DFT results

DD-PBE0 on HSE06 geometries gives silicon-site nickel (Ni_Si) in 4H-SiC [P6_3mc, hexagonal] (4H polytype, charge -2, spin 1, on the hexagonal site of Si, about C3v symmetry, nucleus: C with 4 Si at 1.87 to 1.91 Å, 4.74 Å from the atom with the most spin, mean of 3 alike) an isotropic ¹³C hyperfine coupling a of 0.75 MHz, an axial ¹³C hyperfine coupling b (A∥ = a + 2b) of 0.27 MHz and a net spin on the atom (in its Voronoi cell) of 0.002 electrons.
DD-PBE0 on HSE06 geometries predicts that a carbon–copper defect pair (C_Si–Cu_i) in low quartz (SiO2) (charge +2, spin 1/2, about C1 symmetry, nucleus: C with 3 O at 1.27 to 1.30 Å, part of the defect, 3.39 Å from the atom with the most spin) has an isotropic ¹³C hyperfine coupling a of -0.03 MHz, an axial ¹³C hyperfine coupling b (A∥ = a + 2b) of 0.49 MHz and a net spin on the atom (in its Voronoi cell) of 0.000 electrons.
PBEsol on HSE06 geometries predicts that the divacancy (V_C–V_C) in diamond (C) (charge +1, spin 1/2, about Cs symmetry, nucleus: C with 3 C at 1.49 to 1.51 Å, with the most spin, mean of 2 alike) (remark: may be spin-contaminated) has an isotropic ¹³C hyperfine coupling a of 92.9 MHz, an axial ¹³C hyperfine coupling b (A∥ = a + 2b) of 26.0 MHz and a net spin on the atom (in its Voronoi cell) of 0.248 electrons.
HSE06 gives C on Si's site next to interstitial Co in diamond cubic Si [Fd-3m] (charge 0, spin 1/2, about C2v symmetry, nucleus: C with 4 Si at 1.97 to 1.99 Å, part of the defect, 3.12 Å from the atom with the most spin) an isotropic ¹³C hyperfine coupling a of -49.1 MHz, an axial ¹³C hyperfine coupling b (A∥ = a + 2b) of 0.60 MHz, a net spin on the atom (in its Voronoi cell) of -0.028 electrons, a net s spin on the atom (in its PAW sphere) of -0.007 electrons and a net p spin on the atom (in its PAW sphere) of -0.011 electrons.
DD-PBE0 on HSE06 geometries predicts that a carbon–vacancy defect pair (C_Si–V_Si) in beta-Si3N4 (charge 0, spin 1, about C1 symmetry, nucleus: C with 3 N at 1.28 to 1.43 Å, part of the defect, 3.46 Å from the atom with the most spin) (remark: the ground state is unsure) has an isotropic ¹³C hyperfine coupling a of -1.11 MHz, an axial ¹³C hyperfine coupling b (A∥ = a + 2b) of 0.26 MHz and a net spin on the atom (in its Voronoi cell) of 0.000 electrons.
r²SCAN on HSE06 geometries predicts that oxygen-site carbon (C_O) in rock-salt MgO (charge -1, spin 1/2, about D3d symmetry, nucleus: C with 6 Mg at 2.11 Å, part of the defect and with the most spin) (remark: in a test radical the isotropic part was over 25% off the all-electron value) has an isotropic ¹³C hyperfine coupling a of 63.0 MHz and an axial ¹³C hyperfine coupling b (A∥ = a + 2b) of 62.4 MHz.
PBEsol on HSE06 geometries predicts that oxygen-site carbon (C_O) in sapphire (Al2O3) (charge +1, spin 1/2, about C1 symmetry, nucleus: C with 1 O at 1.56 Å and 3 Al at 1.94 to 2.06 Å, part of the defect and with the most spin) (remark: this charge is never the stable one) has an isotropic ¹³C hyperfine coupling a of 49.5 MHz, an axial ¹³C hyperfine coupling b (A∥ = a + 2b) of 64.4 MHz and a net spin on the atom (in its Voronoi cell) of 0.634 electrons.
DD-PBE0 on HSE06 geometries predicts that C on O's site in monoclinic HfO2 [P21/c] (charge +1, spin 1/2, on the O site with 3 Hf at a mean 2.08 Å, about C1 symmetry, nucleus: C with 1 O at 1.46 Å and 2 Hf at 2.14 to 2.20 Å, part of the defect and with the most spin) has an isotropic ¹³C hyperfine coupling a of 87.1 MHz, an axial ¹³C hyperfine coupling b (A∥ = a + 2b) of 64.4 MHz and a net spin on the atom (in its Voronoi cell) of 0.719 electrons.